First-principles data

rutile titanium dioxide (No. 136), Mo-on-Ti substitution, charge 0, spin 1, about C2h symmetry, nucleus: Ti with 6 O at 1.93 to 2.00 Å, 3.59 Å from the atom with the most spin, mean of 2 alike | DFT-HSE06 | Voronoi atomic spin population ρ 0.017 electrons | local s-channel spin population (PAW-sphere projection) 0.001 electrons | site-projected net spin of p character (PAW sphere) 0.001 electrons | integrated d spin density inside the atomic PAW sphere 0.017 electrons
β-gallium oxide (No. 12), Ti-on-Ga substitution neighboring a C-on-O substitution, charge 0, spin 1/2, on the Ga site with 6 O at a mean 2.00 Å and the O site with 3 Ga at a mean 1.87 Å, about Cs symmetry, nucleus: O with 3 Ga at 1.84 to 1.95 Å, 2.68 Å from the atom with the most spin | r2SCAN on HSE06 geometries (remark: this charge is never the stable one; in a test radical the isotropic part was over 25% off the all-electron value) | ¹⁷O hyperfine coupling (Axx + Ayy + Azz)/3 -29.0 MHz | ¹⁷O dipolar hyperfine coupling T (A∥ = a_iso + 2T) -8.18 MHz